Simulation summary

Calculations on the band of the bend of CH bonded to two C and Hf (the 2nd highest in wavenumber of 6 such; one mode per cell) at the reacting site after the step O-Hf(C5H5)(NMe2)2* → O-HfH(C5H5)(NMe2)* + MeN=CH2 (earlier: HfCp(NMe2)3 binds at O-H and loses NMe2 as HNMe2) on α-cristobalite SiO2(101) with 4.9 single silanols per nm² (1.6 nm² cell) with r2SCAN+rVV10 (remark: such values missed their lab check in r2SCAN+rVV10; the product may have lower forms) yield a harmonic frequency of 1274 cm^-1 and a harmonic vibrational frequency upon H-to-D isotopic substitution of 1000 cm^-1. Calculations on the band of the umbrella of CH3 bonded to Ru and Si (2 modes per cell) at the reacting site before the step Cl* + SiMe3* → SiMe3Cl (earlier: SiMe3Cl dissociates at its bond to Cl) on Ru(0001) (clean) (1.0 nm² surface cell) with rev-vdW-DF2 (remark: not checked against measurements) yield an integrated IR absorption intensity per cell, polarised along the surface normal of 1.3 km/mol. With RPBE on r2SCAN geometries, we obtain for Ni-site Ru in amorphous Ni50Zr50 (site average) (remark: not checked against measurements; a learned potential made the glass; only 1 site gave a value; sites were chosen for an easy hop of the host's atom) an E_bind to an adjacent Ni vacancy (> 0 for attraction) of -0.07 eV and a migration barrier into a neighboring Ni vacancy of 0.58 eV. With LAK on r2SCAN geometries, we obtain for an O atom (bonded to 1 In and 2 Ga; 3.24 Å from the defect) at interstitial H (charge +1; as a hydroxyl; nearest metals Zn at 2.4 Å, In at 2.6 Å, Ga at 2.6 Å, In at 2.8 Å and In at 2.9 Å) in melt-quenched amorphous InGaZnO4 (quench rate 270 K/ps) (remark: such values missed their lab check; a learned potential made the glass) a ¹⁷O quadrupole coupling C_Q (eQV_zz/h) of 3.50 MHz. Calculations on the F_O defect in a-In-Ga-Zn-O with a cation ratio of In:Ga:Zn = 3:1:1 (oxygen position formerly bound to gallium (2.00 Å) and indium (2.19, 2.32, 2.34 Å), electron chemical potential at the CBM, atomic references ½F2 and ½O2) with HSE06 (relaxed in HSE06) (remark: a learned potential made the glass; not checked against measurements; one site in one model) yield a formation energy of the defect in the +1 charge state of -1.17 eV and a formation energy of the defect in the -1 charge state of 0.20 eV. With PBE0-D3(BJ)//ωB97X-D3(BJ), we obtain for the bimolecular gas-phase exchange SiHCl3 + TiCl4 → SiCl4 + TiHCl3 (remark: not checked against measurements) a ΔH of reaction at 298 K of 87.5 kJ/mol. With PBE0-D3(BJ) on r2SCAN+rVV10 geometries, we obtain for the reaction Si-C + NH3 → Si-NH2 + H-C of one molecule with one Si-C bond in Si28B24N54C8H10 model of amorphous SiBCN with 8 at.% hydrogen (at one 1.77 Å bond picked for a low transition state and for a low product, with the attacked Si bonded to 2 N and 1 C, and the leaving C to 1 B and 2 Si at angles of 110° and 117° to the bond) (remark: the same calculation in r2SCAN+rVV10 missed its lab check on reaction energies; the glass is a bond-switching model; other bonds change too; this glass's gap and easiest reactions may be those of defects; the attacked bond doesn't fully break) a product-state energy with the free molecule plus empty glass as the zero of energy (negative = more stable) of -2.65 eV. With r2SCAN + SOC + a Boltzmann size-effect model, we obtain for MgNi2Sn [Fm-3m] (averaged over orientations, single crystal with fully diffuse surfaces) (remark: not checked against measurements; its bulk resistivity comes from a calculation that missed its lab check) a ρ(295 K) of a square wire, w = h = 5 nm of 26.3 μΩ·cm, a ρ(295 K) of a square wire, w = h = 10 nm of 17.8 μΩ·cm, a ρ(295 K) of a square wire, w = h = 20 nm of 13.3 μΩ·cm and a ρ(295 K) of a square wire, w = h = 50 nm of 10.5 μΩ·cm. Calculations on an ordered monolayer of the carboxylic acid C13H26O2 (R-COOH → RCOO* + ½ H2, R = dodecyl) on bare Co(0001) with BEEF-vdW on rev-vdW-DF2 geometries (remark: not checked against measurements; a small difference, which magnifies errors) yield a ΔE per added molecule (3.81 → 4.76 molecules/nm², ΔE < 0 favorable) of -1.2 eV and a ΔE per added molecule (4.76 → 5.44 molecules/nm², ΔE < 0 favorable) of 0.0 eV. With B2GP-PLYP-D3(BJ)//ωB97X-D3(BJ), we obtain for the gas-phase dissociative electron attachment e⁻ + TiH(NHMe)3 → Ti(NHMe)3 + H⁻ (remark: not checked against measurements) a thermochemical reaction threshold ΔE(0 K) of 2.30 eV. Calculations on a Zn atom (bonded to 4 O at 1.91 to 2.06 Å) in amorphous In-Ga-Zn oxide (In:Ga:Zn = 3:1:2) (defect-free, quenched sample 2) with HSE06 on r2SCAN geometries (remark: such values missed their lab check; a learned potential made the glass) yield an electric quadrupole interaction constant C_Q(⁶⁷Zn) of 25.8 MHz. Calculations on near-interfacial nitrogen vacancy in the Al2O3/GaN(0001) system (1.5-Å depth in GaN relative to interface 1, (0001) (Ga-polar) GaN face adjoining Al2O3, bonded to 4 Ga atoms) with DFT-HSE06 (remark: one site in one model; the defect moves or rebonds away from this site; includes a wider rearrangement of the stack; not converged with the cell's size; this method missed its lab check) yield an effective electron correlation energy, U_eff, of the defect in charge state +2 of -1.13 eV.